Relaxed structures from a DFT study of an O vacancy holding one H in amorphous In-W oxide (In:W = 5:1)

They can include metastable forms and reference structures, such as a clean host or a free molecule. Learned potentials proposed many of the starting structures, and made any amorphous part.

A periodic cell (HIn50O104W10, charge +1), relaxed in HSE06:
165
Lattice="13.1291 0 0 0 13.1291 0 0 0 13.1291" pbc="T T T"
O 8.166 5.856 0.032
In 9.375 8.257 0.256
In 3.559 9.563 0.351
O 3.161 1.26 0.5
O 0.252 12.126 0.475
In 9.241 11.6 0.981
O 5.379 5.098 1.129
O 5.45 9.372 1.317
O 3.143 11.387 1.314
O 10.729 3.832 1.418
O 12.82 5.441 1.384
In 12.21 7.471 1.432
In 9.846 1.715 1.521
O 6.128 1.979 1.524
W 12.601 3.693 1.484
O 1.365 3.196 1.647
O 8.06 0.236 1.714
O 7.969 7.941 1.72
O 12.006 1.639 1.797
In 7.206 6.001 1.889
O 10.71 8.674 2.103
O 2.426 8.745 2.18
O 7.932 10.435 2.197
In 3.263 0.845 2.48
W 6.675 9.162 2.519
O 10.69 11.907 2.462
In 5.471 3.623 2.631
In 12.576 12.905 2.633
O 2.298 5.912 2.654
In 1.897 10.936 2.848
O 5.127 12.909 2.764
W 6.692 0.57 2.899
O 7.523 4.318 3.019
O 1.575 13.037 3.091
O 6.165 7.41 3.168
O 0.173 7.743 3.216
O 3.652 2.646 3.368
O 12.891 3.7 3.448
W 1.994 7.477 3.434
In 1.979 3.931 3.544
In 11.074 10.104 3.518
O 13.041 10.987 3.544
O 9.627 1.99 3.593
O 6.502 1.977 4.001
O 5.966 10.008 3.979
O 4.856 4.829 4.148
O 7.52 12.699 4.249
In 11.475 2.64 4.511
O 3.521 7.556 4.51
O 2.131 9.783 4.608
O 11.706 0.521 4.71
In 8.147 3.252 4.723
O 8.245 8.672 4.708
In 5.44 6.668 4.931
O 9.655 11.106 4.971
In 9.584 0.144 5.092
O 10.38 6.952 5.066
In 7.528 10.752 5.116
O 1.253 6.788 5.159
O 11.951 9.286 5.442
O 7.676 6.101 5.506
O 2.423 4.005 5.599
O 10.072 3.977 5.58
In 4.517 3.45 5.66
In 12.457 7.277 5.749
In 0.545 10.556 5.668
W 8.882 7.495 5.848
In 3.741 9.406 5.832
O 4.121 1.319 6.041
O 1.654 12.559 6.008
O 8.682 1.708 6.083
O 4.041 11.559 6.099
O 5.462 8.425 6.219
O 12.616 2.536 6.292
O 6.514 3.421 6.37
In 13.009 0.516 6.495
O 12.193 5.284 6.53
In 2.7 6.115 6.599
O 4.744 5.554 6.67
In 10.582 10.642 6.82
O 12.373 11.682 6.762
W 3.289 13.056 6.76
O 9.607 8.787 7.017
O 7.231 10.567 7.117
In 1.091 3.357 7.25
W 10.637 4.707 7.184
O 2.745 8.114 7.223
In 6.845 5.317 7.369
O 9.617 12.558 7.367
O 1.83 1.39 7.618
O 10.048 6.33 7.61
O 7.739 7.356 7.628
In 7.517 2.08 7.755
O 0.149 7.646 7.792
O 1.218 10.13 7.76
O 8.601 4.18 7.93
O 1.594 5.123 7.991
In 6.341 8.909 7.982
O 6.755 0.291 8.401
O 3.783 12.811 8.448
O 12.454 0.424 8.592
O 11.128 3.774 8.623
In 7.976 11.78 8.643
W 1.448 8.489 8.667
O 11.042 10.375 8.818
In 10.478 0.639 8.955
In 9.351 8.055 8.985
In 12.873 11.287 8.964
O 5.758 2.583 9.282
O 6.248 5.331 9.307
O 3.239 9.411 9.4
O 8.927 1.962 9.491
In 1.117 1.079 9.628
O 3.615 4.252 9.637
O 0.683 3.116 9.741
O 2.278 7.105 9.735
O 8.306 9.808 9.776
O 1.389 12.177 9.759
O 5.99 8.328 9.882
O 6.215 11.216 9.917
In 8.948 4.028 10.005
In 5.641 0.311 10.145
In 1.67 5.07 10.097
O 0.44 9.084 10.133
In 3.221 11.286 10.065
W 5.257 4.031 10.221
O 8.87 6.302 10.24
O 9.367 12.424 10.22
O 10.582 8.318 10.611
O 12.823 5.559 10.694
In 4.056 7.91 10.659
In 12.001 3.576 10.778
In 10.223 10.503 10.779
H 9.55 6.605 10.866
O 11.229 1.539 10.956
O 12.104 11.525 11.135
O 7.189 4.099 11.228
W 6.737 9.941 11.231
O 3.964 12.835 11.175
O 5.015 5.994 11.337
In 12.256 7.392 11.32
In 7.047 6.384 11.39
In 9.027 0.978 11.525
O 6.958 0.916 11.617
O 1.113 1.018 11.784
O 5.035 9.746 11.826
O 4.858 3.276 11.86
O 7.604 8.374 11.953
O 2.305 10.64 12.026
O 2.315 4.635 12.163
In 12.212 0.229 12.319
In 0.271 10.359 12.256
O 7.461 11.03 12.369
O 3.361 7.686 12.654
In 6.663 2.613 12.756
In 1.954 2.721 12.78
O 12.849 3.261 12.831
In 9.825 4.669 12.802
O 9.992 10.153 12.82
In 2.468 12.648 12.77
O 13.062 8.465 12.92
O 8.808 2.613 13.032
O 10.822 6.743 12.991
O 10.183 0.146 13.121
In 3.838 5.704 13.053

A periodic cell (HIn50O104W10, charge +1), relaxed in r2SCAN:
165
Lattice="13.1291 0 0 0 13.1291 0 0 0 13.1291" pbc="T T T"
O 8.232 5.557 0.035
O 8.435 2.56 0.053
In 9.451 8.452 0.292
In 3.556 9.563 0.351
O 3.249 1.258 0.513
O 0.268 12.16 0.546
In 9.153 11.714 0.998
O 5.428 5.095 1.103
O 10.836 3.849 1.196
W 12.704 3.791 1.297
O 12.925 5.543 1.265
O 5.488 9.331 1.29
O 3.176 11.391 1.321
O 12.126 1.54 1.39
In 9.947 1.86 1.406
In 12.308 7.592 1.433
O 5.817 1.864 1.592
O 1.454 3.243 1.568
O 7.875 0.222 1.668
O 8.038 7.883 1.679
In 7.321 5.941 1.874
O 10.767 8.79 2.101
O 2.39 8.754 2.157
O 8.007 10.372 2.199
In 3.289 0.88 2.506
W 6.713 9.111 2.506
In 5.475 3.64 2.631
O 10.519 12.132 2.648
In 12.632 12.969 2.602
O 2.326 5.913 2.667
In 1.894 10.946 2.838
W 6.596 0.488 2.945
O 5.022 12.803 2.934
O 7.561 4.23 2.964
O 1.604 13.054 3.12
O 6.242 7.361 3.153
O 12.894 3.677 3.315
O 0.165 7.745 3.276
O 9.747 2.039 3.436
O 3.65 2.672 3.461
In 1.938 3.928 3.548
W 2.018 7.486 3.45
O 13.002 11.017 3.507
In 11.042 10.146 3.585
O 6.526 1.949 3.994
O 5.989 9.969 3.959
O 4.922 4.844 4.168
O 7.526 12.615 4.211
In 11.53 2.722 4.526
O 3.582 7.592 4.479
In 9.726 0.066 4.557
O 11.86 0.6 4.58
O 2.113 9.768 4.601
In 8.226 3.211 4.651
O 8.277 8.684 4.794
In 5.49 6.685 4.945
O 9.663 11.08 5.033
O 1.299 6.782 5.169
O 10.395 6.954 5.16
In 7.516 10.722 5.167
O 10.103 3.995 5.508
O 7.693 6.105 5.503
O 11.935 9.298 5.481
In 4.519 3.384 5.609
O 2.427 4.013 5.626
In 0.528 10.578 5.663
O 8.874 1.552 5.833
In 12.481 7.279 5.751
In 3.76 9.408 5.824
O 4.159 1.269 6.025
W 8.902 7.505 5.959
O 1.668 12.552 6.015
O 4.063 11.533 6.098
O 5.502 8.428 6.23
O 12.663 2.56 6.293
O 6.554 3.29 6.313
In 13.025 0.538 6.488
O 12.2 5.275 6.502
In 2.731 6.074 6.603
O 4.777 5.521 6.689
O 12.342 11.724 6.738
W 3.308 13.033 6.779
In 10.542 10.658 6.915
W 10.649 4.665 7.194
O 2.763 8.096 7.201
O 9.577 8.743 7.195
O 7.228 10.545 7.162
In 1.101 3.369 7.336
In 6.843 5.215 7.275
In 7.736 1.891 7.507
O 9.604 12.56 7.537
O 1.892 1.385 7.642
O 8.666 4.064 7.73
O 10.078 6.266 7.739
O 7.713 7.241 7.716
O 1.275 10.185 7.733
O 0.151 7.688 7.78
O 1.543 5.194 8
In 6.362 8.877 8.028
O 6.763 0.297 8.301
O 3.844 12.768 8.472
O 12.507 0.466 8.612
O 11.171 3.672 8.582
W 1.479 8.532 8.627
In 7.978 11.77 8.687
O 11.114 10.428 8.872
In 12.92 11.346 8.983
In 10.521 0.626 9.057
O 6.42 4.832 9.235
In 9.252 7.811 9.226
O 3.33 9.405 9.338
O 5.236 2.339 9.424
O 8.849 1.994 9.5
O 3.594 4.499 9.629
In 1.169 1.095 9.664
O 0.698 3.155 9.696
O 2.254 7.177 9.764
O 8.296 9.77 9.835
O 1.45 12.187 9.781
In 8.47 4.043 9.862
O 6.055 8.258 9.932
O 6.215 11.206 9.913
In 5.54 0.259 9.995
In 1.607 5.162 10.118
O 0.45 9.18 10.1
In 3.252 11.235 10.126
W 5.125 3.901 10.264
O 9.314 12.441 10.3
O 8.822 6.049 10.415
O 12.756 5.675 10.624
In 11.957 3.62 10.695
In 4.092 7.895 10.65
O 10.566 8.417 10.694
In 10.251 10.566 10.792
O 11.171 1.597 10.985
In 12.348 7.57 11.232
O 12.104 11.698 11.173
O 3.962 12.818 11.218
O 5.085 5.965 11.294
W 6.767 9.938 11.257
O 6.888 3.815 11.373
In 8.884 1.007 11.497
O 6.832 0.772 11.575
In 7.088 6.36 11.555
O 1.171 1.071 11.812
O 5.03 9.756 11.802
O 4.46 3.219 11.927
O 7.634 8.384 12.047
O 2.297 10.637 12.041
O 2.241 4.784 12.172
In 0.235 10.488 12.284
In 10.134 5.134 12.375
O 7.473 11.045 12.41
In 12.225 0.422 12.463
O 3.408 7.687 12.648
In 2.164 2.782 12.7
O 12.989 3.374 12.671
In 6.19 2.29 12.771
In 2.485 12.663 12.792
O 0.026 8.558 12.909
O 10.082 10.332 12.875
In 3.868 5.707 13.04
O 10.902 6.959 13.033
O 10.049 0.262 13.118
H 8.372 3.535 13.117

A periodic cell (HIn50O104W10, charge +1), relaxed in HSE06:
165
Lattice="13.1291 0 0 0 13.1291 0 0 0 13.1291" pbc="T T T"
O 8.468 2.568 0.046
O 8.254 5.503 0.068
In 9.445 8.479 0.307
In 3.547 9.54 0.33
O 3.21 1.255 0.526
O 0.243 12.171 0.552
In 9.169 11.723 0.997
O 5.433 5.136 1.12
O 10.848 3.847 1.215
W 12.704 3.797 1.312
O 12.903 5.54 1.278
O 5.465 9.309 1.301
O 3.147 11.347 1.306
O 12.132 1.539 1.397
In 9.971 1.87 1.398
In 12.292 7.595 1.431
O 7.849 0.203 1.644
O 5.838 1.893 1.579
O 1.446 3.254 1.581
O 8.028 7.866 1.649
In 7.337 5.935 1.896
O 10.775 8.809 2.106
O 8.013 10.34 2.12
O 2.41 8.729 2.171
In 3.276 0.906 2.515
W 6.717 9.109 2.477
In 5.484 3.656 2.619
O 10.522 12.125 2.646
In 12.641 12.969 2.598
O 2.314 5.908 2.7
W 6.592 0.484 2.921
In 1.906 10.948 2.853
O 5.01 12.833 2.897
O 7.566 4.234 2.982
O 1.614 13.049 3.108
O 6.28 7.377 3.168
O 0.177 7.74 3.248
O 12.895 3.67 3.318
O 9.755 2.031 3.421
O 3.653 2.694 3.445
W 2.011 7.482 3.453
O 13.01 11.028 3.504
In 1.937 3.933 3.55
In 11.063 10.15 3.594
O 6.052 9.987 3.922
O 6.541 1.932 3.969
O 4.962 4.844 4.168
O 7.52 12.602 4.17
In 9.728 0.065 4.521
In 11.539 2.717 4.524
O 3.563 7.592 4.494
O 11.849 0.606 4.572
In 8.231 3.184 4.637
O 2.105 9.789 4.608
O 8.306 8.692 4.847
In 5.478 6.706 4.934
O 9.676 11.094 5.034
O 1.284 6.802 5.177
O 10.397 6.958 5.183
In 7.537 10.728 5.163
O 10.11 3.957 5.514
O 7.697 6.128 5.527
O 11.948 9.294 5.47
In 4.527 3.393 5.593
O 2.445 4.018 5.609
In 0.52 10.581 5.67
O 8.856 1.524 5.808
In 12.48 7.283 5.775
In 3.721 9.413 5.852
O 4.13 1.276 6.035
W 8.916 7.503 5.991
O 1.643 12.574 6.049
O 4.01 11.546 6.115
O 5.486 8.467 6.199
O 12.705 2.55 6.268
O 6.551 3.279 6.3
In 12.997 0.531 6.482
O 12.172 5.283 6.51
In 2.727 6.092 6.604
O 4.778 5.545 6.667
O 12.324 11.72 6.725
W 3.287 13.051 6.802
In 10.526 10.667 6.927
W 10.632 4.665 7.186
O 2.771 8.099 7.217
O 9.591 8.742 7.223
O 7.238 10.571 7.151
In 1.137 3.351 7.311
In 6.834 5.205 7.254
In 7.751 1.884 7.49
O 9.594 12.554 7.568
O 1.909 1.397 7.675
O 8.659 4.041 7.711
O 10.03 6.253 7.717
O 7.705 7.253 7.725
O 1.24 10.159 7.734
O 0.175 7.662 7.786
O 1.586 5.154 7.994
In 6.374 8.892 7.978
O 6.78 0.333 8.344
O 3.847 12.769 8.473
O 12.489 0.472 8.595
O 11.159 3.709 8.58
W 1.471 8.522 8.647
In 7.968 11.782 8.697
O 11.12 10.463 8.875
In 12.921 11.35 8.972
In 10.519 0.605 9.077
O 6.411 4.743 9.188
In 9.218 7.806 9.247
O 3.263 9.417 9.37
O 8.879 1.999 9.508
O 5.172 2.308 9.518
In 1.13 1.111 9.667
O 0.679 3.162 9.712
O 3.611 4.504 9.669
O 2.274 7.159 9.742
O 1.434 12.212 9.743
In 8.462 4.037 9.833
O 8.297 9.769 9.831
O 6.01 8.331 9.871
O 6.232 11.222 9.922
In 5.548 0.24 10.029
In 1.609 5.155 10.113
O 0.439 9.132 10.097
In 3.207 11.25 10.123
W 5.131 3.894 10.285
O 9.317 12.437 10.314
O 8.801 6.027 10.405
O 12.78 5.685 10.648
In 4.098 7.9 10.628
In 11.955 3.632 10.706
O 10.573 8.415 10.662
In 10.251 10.558 10.783
O 11.196 1.589 10.988
In 12.336 7.571 11.229
W 6.758 9.919 11.235
O 12.11 11.682 11.184
O 3.965 12.782 11.23
O 5.135 5.979 11.269
O 6.917 3.829 11.358
In 8.896 1.006 11.496
O 6.85 0.788 11.585
In 7.123 6.312 11.619
O 1.174 1.065 11.809
O 5.036 9.742 11.801
O 4.514 3.274 11.982
O 7.625 8.356 12.008
O 2.264 10.647 12.042
O 2.265 4.758 12.166
In 0.216 10.497 12.326
In 10.154 5.139 12.39
O 7.456 11.006 12.388
In 12.229 0.419 12.46
O 3.426 7.668 12.619
In 2.135 2.777 12.718
O 12.988 3.379 12.696
In 6.235 2.31 12.769
In 2.497 12.656 12.799
O 13.117 8.567 12.908
O 10.062 10.339 12.861
In 3.904 5.687 12.992
O 10.874 6.978 13.041
O 10.051 0.273 13.123
H 8.408 3.541 13.119

A periodic cell (HIn50O104W10, charge +1), relaxed in r2SCAN:
165
Lattice="13.1291 0 0 0 13.1291 0 0 0 13.1291" pbc="T T T"
O 8.952 2.868 0.02
O 7.977 5.956 0.037
In 9.35 8.282 0.249
In 3.591 9.587 0.314
O 0.405 12.025 0.376
O 3.309 1.161 0.469
In 9.645 4.883 0.688
In 9.194 11.627 0.938
O 5.369 5.058 1.115
O 12.202 1.409 1.308
W 12.791 3.72 1.288
O 12.905 5.484 1.325
O 5.462 9.499 1.286
O 3.198 11.428 1.296
O 1.491 3.259 1.377
In 12.231 7.532 1.41
In 9.989 1.639 1.481
O 6.083 1.951 1.535
O 8.087 0.289 1.674
O 7.924 8.076 1.728
O 10.976 3.641 1.834
In 7.193 6.072 1.979
O 2.426 8.741 2.096
O 10.693 8.723 2.057
H 9.334 5.772 2.263
O 7.896 10.567 2.302
In 3.334 0.699 2.442
W 6.649 9.251 2.53
O 10.642 12.011 2.462
In 5.412 3.601 2.641
O 2.268 5.918 2.622
In 12.618 12.923 2.624
In 1.853 10.894 2.733
O 5.195 12.821 2.783
W 6.734 0.553 2.901
O 7.401 4.292 3.055
O 6.093 7.466 3.146
O 1.592 13.001 3.069
O 0.156 7.821 3.18
O 3.633 2.551 3.334
O 13.11 3.485 3.336
W 1.975 7.498 3.397
O 9.685 1.914 3.546
In 2.05 3.908 3.491
In 11.03 10.139 3.495
O 13.009 10.971 3.48
O 6.508 1.952 4.012
O 5.894 10.02 4.036
O 4.689 4.833 4.116
O 7.592 12.704 4.251
In 11.528 2.743 4.424
O 3.507 7.545 4.485
O 2.126 9.759 4.523
O 11.836 0.593 4.596
In 8.193 3.241 4.672
O 8.245 8.721 4.741
In 5.422 6.654 4.896
In 9.689 0.138 4.968
O 9.688 11.098 4.973
O 1.207 6.799 5.111
O 10.386 7.004 5.081
In 7.529 10.775 5.115
O 7.656 6.136 5.439
O 10.117 4.037 5.45
O 11.942 9.318 5.451
O 2.395 4.008 5.597
In 0.559 10.596 5.607
In 4.471 3.421 5.657
In 3.791 9.434 5.726
In 12.439 7.306 5.799
W 8.881 7.524 5.881
O 1.676 12.569 5.906
O 4.171 1.304 5.983
O 8.774 1.705 6.007
O 4.096 11.554 6.011
O 5.459 8.38 6.219
O 12.498 2.603 6.342
O 6.467 3.361 6.336
In 13.044 0.577 6.457
O 12.204 5.286 6.545
In 2.688 6.133 6.511
O 4.731 5.541 6.656
O 12.379 11.745 6.708
W 3.308 13.037 6.678
In 10.612 10.612 6.828
O 2.73 8.144 7.131
O 9.585 8.753 7.125
O 7.211 10.561 7.115
In 1.047 3.417 7.242
W 10.629 4.654 7.154
In 6.808 5.301 7.249
O 9.629 12.588 7.333
O 1.834 1.404 7.506
In 7.534 1.997 7.614
O 10.041 6.274 7.592
O 1.323 10.241 7.646
O 8.615 4.121 7.655
O 7.706 7.293 7.651
O 0.12 7.756 7.8
O 1.563 5.228 7.947
In 6.319 8.9 7.987
O 6.776 0.283 8.387
O 3.75 12.797 8.387
O 12.514 0.486 8.594
W 1.5 8.592 8.58
In 8.014 11.763 8.62
O 11.048 3.767 8.681
O 11.087 10.486 8.816
In 10.498 0.659 8.913
In 12.935 11.359 8.939
In 9.266 7.851 9.136
O 6.401 4.997 9.225
O 3.43 9.429 9.245
O 5.562 2.419 9.393
O 8.876 2.071 9.475
In 1.271 1.071 9.571
O 0.829 3.13 9.552
O 3.605 4.319 9.596
O 2.251 7.215 9.739
In 8.537 4.134 9.766
O 8.325 9.817 9.788
O 1.456 12.186 9.835
O 6.09 8.246 9.9
O 6.237 11.247 9.911
In 1.669 5.182 10.043
O 0.592 9.389 10.006
In 3.322 11.272 10.023
In 5.708 0.335 10.19
O 9.353 12.492 10.189
W 5.195 3.949 10.259
O 8.892 6.088 10.295
In 12.155 3.438 10.548
O 12.731 5.468 10.568
In 4.099 7.935 10.617
O 10.617 8.394 10.592
In 10.265 10.56 10.762
O 11.212 1.598 10.915
O 12.11 11.634 11.137
O 3.979 12.871 11.14
O 5.046 5.965 11.232
W 6.795 9.98 11.239
O 7.046 4.019 11.316
In 7.095 6.429 11.344
In 11.995 7.159 11.389
In 9.061 1.085 11.48
O 7.013 0.983 11.696
O 1.192 1.19 11.746
O 5.067 9.745 11.771
O 4.672 3.218 11.922
O 7.663 8.432 11.956
O 2.39 10.584 11.961
O 2.28 4.724 12.093
In 0.312 10.305 12.075
In 12.28 0.314 12.426
O 7.47 11.091 12.407
In 2.448 2.729 12.609
O 3.419 7.699 12.616
O 12.527 3.453 12.661
In 2.438 12.621 12.714
O 12.996 8.396 12.771
O 10.001 10.177 12.811
In 6.702 2.673 12.862
O 10.136 0.152 13.036
In 3.879 5.731 13.009
O 10.763 6.663 13.109

A periodic cell (HIn50O104W10, charge +1), relaxed in HSE06:
165
Lattice="13.1291 0 0 0 13.1291 0 0 0 13.1291" pbc="T T T"
O 10.686 6.747 0.02
O 7.83 5.648 0.118
In 9.373 8.432 0.336
In 3.574 9.516 0.3
O 0.406 12.023 0.387
O 3.263 1.15 0.49
In 9.64 4.961 0.787
In 9.198 11.703 0.935
W 12.856 3.777 1.229
O 5.237 5.195 1.237
O 12.939 5.533 1.224
O 12.255 1.408 1.278
O 5.439 9.45 1.316
O 3.175 11.325 1.284
In 10.07 1.716 1.378
O 1.529 3.289 1.392
In 12.234 7.57 1.433
O 6.055 2.003 1.497
O 8.049 0.327 1.598
O 11.039 3.679 1.698
O 7.911 7.999 1.692
In 7.108 6.071 2.019
O 2.352 8.692 2.108
O 10.73 8.808 2.076
O 7.962 10.483 2.16
H 9.417 5.818 2.354
In 3.309 0.772 2.466
W 6.672 9.25 2.508
In 5.4 3.636 2.62
O 10.553 12.128 2.599
In 12.668 12.951 2.598
O 2.249 5.895 2.712
In 1.859 10.871 2.747
O 5.148 12.859 2.701
W 6.696 0.561 2.815
O 7.434 4.266 2.998
O 1.628 12.976 3.065
O 6.145 7.516 3.213
O 0.121 7.751 3.229
O 13.101 3.552 3.293
O 9.762 1.993 3.406
O 3.633 2.602 3.355
W 1.959 7.48 3.438
O 12.989 11.002 3.444
In 2.025 3.912 3.538
In 11.03 10.162 3.559
O 6.519 1.923 3.954
O 6.003 10.103 3.971
O 7.581 12.656 4.088
O 4.822 4.836 4.167
In 11.579 2.765 4.423
In 9.748 0.096 4.509
O 11.887 0.637 4.529
O 3.502 7.579 4.479
O 2.068 9.753 4.537
In 8.228 3.192 4.589
O 8.259 8.761 4.814
In 5.406 6.707 4.934
O 9.674 11.129 5.009
O 10.377 7.041 5.11
O 1.229 6.821 5.164
In 7.528 10.825 5.166
O 10.136 3.978 5.444
O 7.666 6.172 5.452
O 11.925 9.345 5.45
In 4.536 3.4 5.645
O 2.459 4.005 5.622
In 0.519 10.624 5.608
O 8.838 1.551 5.794
In 12.445 7.338 5.774
In 3.679 9.435 5.81
W 8.884 7.545 5.921
O 1.636 12.588 5.938
O 4.156 1.29 5.995
O 4.016 11.552 5.993
O 5.426 8.471 6.186
O 12.622 2.602 6.282
O 6.55 3.292 6.28
In 13.014 0.577 6.451
O 12.162 5.327 6.483
In 2.699 6.103 6.561
O 4.761 5.559 6.669
O 12.33 11.763 6.693
W 3.283 13.041 6.7
In 10.542 10.679 6.888
W 10.631 4.672 7.13
O 7.186 10.622 7.149
In 6.843 5.238 7.192
O 2.74 8.101 7.175
O 9.565 8.77 7.177
In 1.125 3.37 7.269
In 7.744 1.891 7.474
O 9.564 12.563 7.513
O 1.884 1.385 7.553
O 8.666 4.053 7.608
O 9.99 6.262 7.584
O 1.309 10.207 7.615
O 7.676 7.282 7.66
O 0.124 7.752 7.801
In 6.325 8.915 7.941
O 1.541 5.2 7.959
O 3.763 12.737 8.373
O 6.8 0.405 8.472
O 12.531 0.488 8.584
O 11.12 3.804 8.62
W 1.478 8.578 8.602
In 7.965 11.809 8.698
O 11.121 10.507 8.838
In 12.963 11.346 8.918
In 10.538 0.564 9.005
O 6.367 4.638 9.072
In 9.205 7.839 9.165
O 3.382 9.421 9.261
O 8.961 2.064 9.469
In 1.27 1.06 9.586
O 0.84 3.12 9.564
O 3.607 4.483 9.646
O 5.094 2.26 9.653
In 8.464 4.081 9.713
O 2.224 7.216 9.743
O 8.327 9.819 9.818
O 1.461 12.179 9.798
O 6.074 8.339 9.854
O 0.578 9.386 9.997
In 3.295 11.254 10.039
O 6.257 11.284 9.97
In 1.618 5.199 10.059
In 5.708 0.307 10.282
W 5.128 3.902 10.287
O 8.793 6.039 10.256
O 9.349 12.48 10.296
In 12.156 3.434 10.522
O 12.677 5.473 10.596
In 4.118 7.928 10.587
O 10.594 8.38 10.573
In 10.278 10.555 10.761
O 11.259 1.595 10.931
O 12.13 11.635 11.143
O 5.132 6.006 11.177
W 6.803 9.941 11.237
O 3.984 12.783 11.197
O 6.99 3.962 11.251
In 11.931 7.151 11.425
In 9.077 1.11 11.493
In 7.143 6.382 11.471
O 7.037 1.01 11.723
O 1.229 1.159 11.738
O 5.091 9.707 11.788
O 7.687 8.386 11.971
O 2.365 10.551 11.966
O 4.637 3.395 12.061
O 2.232 4.716 12.084
In 0.305 10.305 12.082
In 12.329 0.312 12.414
O 7.467 11.028 12.414
In 2.436 2.724 12.608
O 12.658 3.436 12.623
O 3.433 7.655 12.569
O 12.94 8.411 12.772
O 10.034 10.26 12.824
In 2.467 12.575 12.753
In 6.771 2.715 12.87
In 3.901 5.67 12.911
O 10.18 0.174 13.044
O 8.987 2.874 13.084
